Simulation summary

tetragonal Cs1 H2 Na1 Pd1 (space group No. 107), +0.75% equibiaxial strain in (001) / PBEsol (remark: without LO-TO splitting) / maximum zone-center phonon frequency (no LO-TO splitting) 1768 cm-1
hexagonal F2 I1 K1 (space group No. 194) / r2SCAN+D3(BJ) (remark: doubtful: it includes the strain energy of another functional's geometry) / E_form -2.07 eV atom⁻¹
monoclinic Mg1 O3 Sn1 (space group No. 11), -3% equibiaxial strain in (001) / optB88-vdW / average volume per atom 13.4 Å^3/atom
monoclinic ordered Hf0.75Zr0.25S2 (space group No. 6) / r2SCAN+D3(BJ) / E_form -1.89 eV atom⁻¹